Computed values

Task: estimate the r²SCAN on HSE06 geometries result for As on Si's site next to interstitial F in α-quartz SiO2 (P3221) (charge +1, spin 1/2, about C1 symmetry, nucleus: O with 1 As at 1.68 Å and 1 Si at 1.68 Å, 2.38 Å from the atom with the most spin) (remark: in a test radical the isotropic part was over 25% off the all-electron value).
Answer: isotropic ¹⁷O hyperfine coupling a -4.12 MHz and axial ¹⁷O hyperfine coupling b (A∥ = a + 2b) -8.86 MHz